transition-state theory on r2SCAN+rVV10 run on amorphous SiO2 with 4.1 OH per nm², reaction [C2H3O2]* + WCl5 → Cl* + [C2H3O2]WCl4 at a full inhibitor layer of acetic acid (bound by AcOH + OH* → C2H3O2* + H2O; 3.4 per nm²), 1.45 nm² cell, gas at 10 Pa (remark: not checked against measurements; one patch of a glass that a learned potential made; the slab has a lower form; with estimated vibrations) finished: Arrhenius-form activation energy for release of the gaseous product from the surface at 400 °C = 0.74 eV, log10 of the product desorption prefactor in s⁻¹ (400 °C) = 18.1, log10[k_des(product) (s⁻¹)] at 400 °C = 12.5